LAK on r2SCAN geometries gives an H atom (of a hydroxyl; nearest O at 0.993 and 1.74 Å; its O has In at 2.23 Å (which has 5 O), In at 2.25 Å (5 O), In at 2.29 Å (6 O)) at interstitial H (charge +1; as a hydroxyl; nearest metals Zn at 2.3 Å, In at 2.6 Å, In at 2.7 Å, In at 2.8 Å and In at 3.0 Å) in amorphous In-Zn oxide (In:Zn = 2:1) (remark: such values missed their lab check, which had only other elements; a learned potential made the glass) a quadrupole coupling C_Q of ²H of 0.208 MHz and a field-gradient asymmetry η of 0.06.
HSE06 on r2SCAN geometries predicts that an H atom (neighbours Zn at 1.61 Å (which has 3 O), In at 1.85 Å (5 O); nearest O at 2.39 and 2.66 Å) at interstitial H (charge -1; as H on metal; nearest metals Zn at 1.6 Å, In at 1.9 Å, In at 3.1 Å, In at 3.3 Å and Zn at 3.5 Å) in a-InGaZnO (In:Ga:Zn = 2:1:3) (remark: such values missed their lab check, which had only other elements; a learned potential made the glass; usually not the lowest form at this charge) has a quadrupole coupling C_Q of ²H of 0.091 MHz and a field-gradient asymmetry η of 0.09.